Calculations on Zr<sub>2</sub>TaSi<sub>2</sub> in No. 127 with r²SCAN yield a c<sub>33</sub> of 242.8 GPa, a c<sub>44</sub> of 133.9 GPa, a polycrystalline Poisson's ratio ν (Hill average) of 0.216, a polycrystalline longitudinal elastic wave velocity v<sub>l</sub> of 6.355 km s⁻¹, a polycrystalline transverse sound velocity of 3.825 km s⁻¹ and an elastic-constant Debye temperature T<sub>D</sub> of 484.0 K.

With GGA-PBEsol, we obtain for a (100)-oriented surface of InSn<sub>3</sub> in No. 139 (4.7 Å thick) a mean nearest-neighbour distance of 3.223 Å, a film thickness t from the outermost nuclear positions of 2.784 Å and a minimum atomic pair distance r<sub>min</sub> of 3.196 Å.

Calculations on a (0001)-oriented surface of Ag<sub>3</sub>Te in No. 194 (9.5 Å thick) with AM05 yield an electron work function of 4.1 eV.

With GGA-PBEsol, we obtain for the (100) surface of PrCu9Cd2 in P4/mbm (4.2 Å film) a mean nearest-neighbour distance of 2.504 Å, a film thickness t from the outermost nuclear positions of 2.773 Å and a minimum atomic pair distance r<sub>min</sub> of 2.384 Å.

Calculations on a (11-20)-oriented surface of SrPtO<sub>3</sub> in No. 148 (8.3 Å thick) with HSEsol+SOC (remark: doubtful: it includes the strain energy of another functional's geometry) yield a surface energy per unit area of 1.2 J m-2.

With PET-OMAD-S (machine-learned potential), we obtain for ordered ZrSe<sub>1.75</sub>S<sub>0.25</sub> in No. 160 an elastic-constant Debye temperature T<sub>D</sub> of 241.2 K.

Calculations on a (100)-oriented surface of NbNi<sub>2</sub>Si<sub>2</sub> in No. 139 (3.6 Å thick) with HISS (remark: doubtful: it includes the strain energy of another functional's geometry) yield a surface energy per unit area of 2.6 J m-2.

Calculations on Ti<sub>4</sub>RuIr<sub>7</sub>Al<sub>4</sub> in No. 141 (dopants far apart) with HSE yield a density of states within about 0.4 eV of the Fermi energy of 0.219 states/eV per atom.

With HSE, we obtain for a (10-10)-oriented surface of Y<sub>3</sub>RhAl<sub>3</sub>Sn<sub>2</sub> in No. 189 (18.6 Å thick) a density of states within about 0.2 eV of the Fermi energy of 0.274 states/eV per atom.

With HISS, we obtain for Nb substituting for Sc (16-fold site) in Sc3Pt7Si4 in P-1 (1 in 6) a density of states within about 0.4 eV of the Fermi energy of 0.332 states/eV per atom.

Calculations on the neutral point defect O<sub>i</sub> in ordered HfPtS<sub>1.5</sub>Se<sub>2.5</sub> in No. 156 (48-atom supercell, elemental reference states) with r²SCAN (remark: doubtful: it includes the strain energy of another functional's geometry) yield an E<sub>form</sub> of -1.3 eV.

Calculations on the neutral point defect Vac<sub>Ta</sub> in Zr<sub>4</sub>TaN<sub>4</sub> in No. 87 (36-atom supercell, elemental reference states) with LDA (remark: doubtful: it includes the strain energy of another functional's geometry) yield an E<sub>form</sub> of 2.8 eV.

Calculations on Nb substituting for Ta in Ta3Al in Pm-3n (1 in 24) with SCAN+rVV10 yield a density of states within about 0.4 eV of the Fermi energy of 1.136 states/eV per atom.

Calculations on the (001) surface of WPd4 in I4/m (7.6 Å film) with HSE yield a density of states within about 0.2 eV of the Fermi energy of 0.580 states/eV per atom.

With LDA (VWN), we obtain for CrPdAg<sub>2</sub> in No. 123 a net magnetization of 1.1 μ_B/atom.

Calculations on Fe substituting for Pt in 1T-PtSe2 in P-3m1 (1 in 9) with HSE yield a density of states within about 0.4 eV of the Fermi energy of 0.101 states/eV per atom, a spin polarization around the Fermi energy of 4.04 %, a total spin moment per cell of 0.807 μB and a highest spin moment of any atom of 1.377 μB.

With GGA-PBEsol, we obtain for Hg2 Mg1 S1 Se1 Te1 in Cm, No. 8 an avg. distance from Te to its 4 NNs of 2.776 Å and an avg. distance from Se to its 4 NNs of 2.644 Å.

With PBEsol+DMFT, we obtain for a (001)-oriented film of ScNbGe (around 7 Å in thickness, indices relative to the ordered structure's axes, outermost Sc exchanged for As) a calculated E<sub>g</sub> of 0.0 eV.

Calculations on Zn substituting for Al in ScV2AlO6 in R3 (1 in 4) with HISS yield a total spin moment per cell of 15 μB and a highest spin moment of any atom of 1.680 μB.

Calculations on a (110)-oriented surface of ZrAg<sub>2</sub>In in No. 225 (7.1 Å thick) with GGA-PBEsol yield a density of states within about 0.2 eV of the Fermi energy of 0.712 states/eV per atom.

Calculations on a (010)-oriented surface of ordered YSc<sub>0.5</sub>Ga<sub>0.5</sub>N<sub>2</sub> in No. 12 (6.5 Å thick) with r²SCAN+D3(BJ) yield an ionization potential (IP) of 3.3 eV.

Calculations on Se substituting for B in Ir3NiB3 in R-3 (16.7% Se) with HSE yield a density of states within about 0.4 eV of the Fermi energy of 0.241 states/eV per atom.

With HSE, we obtain for Au<sub>2</sub>CuAgGe<sub>8</sub>P<sub>8</sub> in No. 3 a calculated E<sub>g</sub> of 0.0 eV.

With MVS, we obtain for a (110)-oriented surface of HfAuCuZn in No. 216 (4.5 Å thick) a density of states within about 0.2 eV of the Fermi energy of 0.551 states/eV per atom.